Computed values

When an O atom (bonded to 2 In and 1 Ga; 3.07 Å from the defect) at interstitial H (charge +1; as a hydroxyl; nearest metals In at 2.5 Å, In at 2.7 Å, In at 2.7 Å, Zn at 2.7 Å and Ga at 2.7 Å) in InGaZnO4 quenched into the amorphous state at 3 K ps⁻¹ is calculated with r2SCAN (remark: such values missed their lab check; a learned potential made the glass), the ¹⁷O QCC (C_Q) is 4.83 MHz and the EFG tensor asymmetry is 0.35.